Computed values

* GaAlN2 (space group P3m1), (11-20) surface, 9.4 Å film: PET-MAD-S 1.6 (machine-learned potential) surface energy γ 2.18 J m-2
* orthorhombic ZrTiSi₂ (space group Pmn2₁, orthorhombic), (010) surface plane, 13.4 Å film: DFT (PBE) (remark: doubtful: it includes the strain energy of another functional's geometry) surface energy γ 2.44 J m-2
* Sr2TiSnO6 (space group I4/m), (100) surface, 8.5 Å film: DFT (PBEsol) (remark: doubtful: it includes the strain energy of another functional's geometry) surface energy γ 1.23 J m-2
* monoclinic TiGeO₄ (space group P2₁/c, monoclinic), (001) surface plane, 7.4 Å film: CHGNet 0.3.0 (machine-learned potential) surface energy γ 0.82 J m-2
* monoclinic CoAl₅ (space group P2/m, monoclinic), (001) surface plane, 6.5 Å film: DFT (PBE) (remark: doubtful: it includes the strain energy of another functional's geometry) surface energy γ 0.92 J m-2
* orthorhombic TiNbB₂ (space group Amm2, orthorhombic), (010) surface plane, 6.5 Å film: DFT (LDA) (remark: doubtful: it includes the strain energy of another functional's geometry) surface energy γ 4.06 J m-2
* monoclinic KO₃Cl, (010) surface plane, 8.4 Å film: DFT (r2SCAN) surface energy γ 0.24 J m-2
* orthorhombic Nb₂CN (space group Imm2, orthorhombic), (100) surface plane, 7.4 Å film: SevenNet-0 (machine-learned potential) surface energy γ 1.98 J m-2
* rhombohedral Bi (space group R3̄m, rhombohedral), (0001) surface plane, 3.9 Å film: PBEsol+SOC (remark: doubtful: it includes the strain energy of another functional's geometry) surface energy γ 0.23 J m-2; vs expt.: Bi (phase not stated): mean surface energy = 0.55 J/m² (523 K, approximate value)
* PbSnTe2 (space group C2/m), (010) surface, 9.2 Å film: MACE-MPA-0 (machine-learned potential) surface energy γ 0.18 J m-2
* trigonal Mg₂CdZnO₄ (space group P3m1, trigonal), (112̄0) surface plane, 5.0 Å film: DFT (r2SCAN) surface energy γ 1.21 J m-2
* tetragonal WSi₂, (001) surface plane, 11.7 Å film: MACE-MPA-0 (machine-learned potential) surface energy γ 2.24 J m-2
* auricupride (Cu₃Au), (111) surface plane, 4.4 Å film: DFT (r2SCAN) (remark: doubtful: it includes the strain energy of another functional's geometry) surface energy γ 1.29 J m-2
* trigonal FeCo₂ (space group P3̄m1, trigonal), (0001) surface plane, 18.2 Å film: DFT (PBE) (remark: doubtful: it includes the strain energy of another functional's geometry) surface energy γ 2.47 J m-2
* epsilon-HfH₂, (100) surface plane, 8.7 Å film: LDA (VWN) (remark: doubtful: it includes the strain energy of another functional's geometry) surface energy γ 2.26 J m-2
* trigonal Cu₂Al₃ (space group P3̄m1, trigonal), (0001) surface plane, 15.0 Å film: DFT (PBEsol) surface energy γ 1.34 J m-2
* hexagonal TaN (space group P6₃/mmc, hexagonal), (101̄0) surface plane, 5.0 Å film: DFT (PBEsol) surface energy γ 2.39 J m-2
* FeB-type YNi (space group Pnma), (010) surface, 10.3 Å film: SevenNet-l3i5 (machine-learned potential) surface energy γ 0.95 J m-2
* NiAs-type MoN, (101̄0) surface plane, 7.5 Å film: PET-MAD-S 1.6 (machine-learned potential) surface energy γ 1.58 J m-2
* θ-Al₂O₃, (100) surface plane, 17.4 Å film: RPBE (remark: doubtful: it includes the strain energy of another functional's geometry) surface energy γ 0.44 J m-2; vs expt.: Al2O3 (phase not stated): mean surface energy = 0.9 J/m²
* tetragonal Ni₂TlS₂ (space group I4/mmm, tetragonal), (101) surface plane, 7.1 Å film: SevenNet-l3i5 (machine-learned potential) surface energy γ 0.16 J m-2
* trigonal MgCdSe₂ (space group P3m1, trigonal), (112̄0) surface plane, 6.5 Å film: DFT (PBE) surface energy γ 0.34 J m-2
* L11 CoPt (space group R-3m), (11-20) surface, 6.7 Å film: MEAM (force field) surface energy γ 2.30 J m-2
* GeSiO4 (space group I41md), (110) surface, 4.4 Å film: CHGNet 0.3.0 (machine-learned potential) surface energy γ 0.64 J m-2
* monoclinic Ga₃As₂Sb (space group C2, monoclinic), (100) surface plane, 18.5 Å film: PW91 (remark: doubtful: it includes the strain energy of another functional's geometry) surface energy γ 0.50 J m-2
* TaNb2N3 (space group R32), (10-10) surface, 7.3 Å film: DFT (PBEsol) surface energy γ 3.32 J m-2
* monoclinic Mg₃ZnO₄ (space group C2/m, monoclinic), (010) surface plane, 7.5 Å film: DFT (PBEsol) surface energy γ 2.13 J m-2
* tetragonal SrAl₄ (space group I4/mmm, tetragonal), (100) surface plane, 8.8 Å film: r2SCAN+D4 (remark: doubtful: it includes the strain energy of another functional's geometry) surface energy γ 0.95 J m-2
* wurtzite AlP (space group P63mc), (10-10) surface, 16.7 Å film: PBE+D3 (remark: doubtful: it includes the strain energy of another functional's geometry) surface energy γ 1.00 J m-2
* rocksalt PbTe, (001) surface plane, 16.1 Å film: DFT (PBEsol) surface energy γ 0.24 J m-2
* rhombohedral Rh₂O₃ (space group R3̄c, rhombohedral), (0001) surface plane, 9.4 Å film: RPBE (remark: doubtful: it includes the strain energy of another functional's geometry) surface energy γ 0.92 J m-2
* Zr3CN2 (space group P-3m1), (10-10) surface, 11.3 Å film: DFT (PBEsol) surface energy γ 2.96 J m-2